GdPt3Ge in P4mm, at the lattice parameters of ScPt3Ge by DFT-PBEsol => average nearest-neighbour interatomic distance 2.503 Å, mean bond length between the Gd site and its 8 nearest neighbours 2.997 Å
ScAg2InS4 in P2/m, at the lattice parameters of ScAg2BiS4 by DFT-r2SCAN => average nearest-neighbour interatomic distance 2.699 Å, mean bond length between the In site and its 6 nearest neighbours 2.696 Å
orthorhombic strontium molybdenum trioxide, +1.6% (001) biaxial strain, out-of-plane dimension fixed by DFT-r2SCAN => average nearest-neighbour interatomic distance 2.166 Å, d_min(Sr–first shell) 2.808 Å, maximum first-shell bond length around strontium 2.852 Å
alpha-TeVO4 in P2_1/c, +1.5% (100) biaxial strain, out-of-plane dimension fixed by DFT-r2SCAN => average nearest-neighbour interatomic distance 1.843 Å, d_min(V–first shell) 1.706 Å, maximum first-shell bond length around vanadium 2.104 Å